Computed values

Q: What does r2SCAN give for Zn₂SnO₄ (P₄₁₂₂) doped with 1.5×10^21 cm^-3 Hf on Zn sites (6.25% substitution) (dopants: neutral and periodic, site neighbors: 6 O, lattice: undoped r2SCAN, site symmetry: 2, SOC: off) (remark: the same calculation in HSE06 missed its lab check; another form is close in energy, and other methods may prefer it)?
A: The calculated band-gap change ΔEg for jellium electron doping of the pure host to the same carrier concentration is -0.042 eV, the blue shift of the absorption edge of the undoped host at the same electron concentration in jellium is 1.892 eV, the optical effective mass of the undoped host with the same number of electrons added in a jellium background is 0.586 m_0 and the bare plasma energy of the jellium-doped host at the same electron density is 2.70 eV.

Q: What does LAK on r2SCAN geometries give for In2O3 (Ia-3) with Pb on 1.56% of the In sites (4.8×10²⁰ cm⁻³) (periodic array of neutral dopants, site beside 6 O, at the undoped r2SCAN lattice, site symmetry 2, no spin-orbit coupling) (remark: the same calculation in HSE06 missed its lab check; another form is close in energy, and other methods may prefer it)?
A: The calculated band-gap change ΔEg for jellium electron doping of the pure host to the same carrier concentration is -0.002 eV, the blue shift of the absorption edge of the undoped host at the same electron concentration in jellium is 0.820 eV, the optical effective mass of the undoped host with the same number of electrons added in a jellium background is 0.334 m_0 and the bare plasma energy of the jellium-doped host at the same electron density is 1.40 eV.

Task: estimate the HSE06 on r2SCAN geometries result for Zn₂SnO₄ (P₄₁₂₂) doped with 3.1×10^21 cm^-3 Al on Zn sites (12.5% substitution) (dopants: neutral and periodic, site neighbors: 6 O, lattice: undoped r2SCAN, SOC: off) (remark: this method missed its lab check).
Answer: calculated band-gap change ΔEg for jellium electron doping of the pure host to the same carrier concentration -0.291 eV, blue shift of the absorption edge of the undoped host at the same electron concentration in jellium 1.766 eV, optical effective mass of the undoped host with the same number of electrons added in a jellium background 0.539 m_0 and bare plasma energy of the jellium-doped host at the same electron density 2.81 eV

Q: What does LAK on r2SCAN+rVV10 geometries give for Se-site-doped 2H-WSe₂ (P63/mmc) with an atomic ratio Sb/(Se + Sb) of 2.08% (6.7×10²⁰ cm⁻³) (bulk layered structure, periodically repeated neutral impurities, r2SCAN+rVV10 lattice of the pure host, spin-orbit coupling not included) (remark: the same calculation in HSE06 missed its lab check)?
A: The calculated ΔEg (undoped host, same hole density, jellium background) is 0.001 eV.